Fe1 Mn1 N2 in P-4m2, No. 115
functional: r2SCAN meta-GGA
largest local moment: 3.21 μB
μ_0M_s: 0.27 T
absolute value of the spin polarization at EF: 86 %

Al1 B2 Fe1 Mn1 in Cmcm, No. 63
functional: r2SCAN meta-GGA
largest local moment: 1.79 μB
μ_0M_s: 0.00 T
absolute value of the spin polarization at EF: 0.0 %
FM stabilisation energy against the most favourable competing order: -82 meV per magnetic atom

Be2 Cr1 F6 in P2_1/c, No. 14
functional: r2SCAN+U+rVV10
remark: the magnetic order is undecided
largest local moment: 3.06 μB
μ_0M_s: 0.43 T
FM stabilisation energy against the most favourable competing order: 0.0 meV per magnetic atom

Gd2Pd2Tl in P4/mbm
functional: r2SCAN meta-GGA
largest local moment: 7.07 μB
μ_0M_s: 0.00 T
absolute value of the spin polarization at EF: 0.0 %
FM stabilisation energy against the most favourable competing order: -7.4 meV per magnetic atom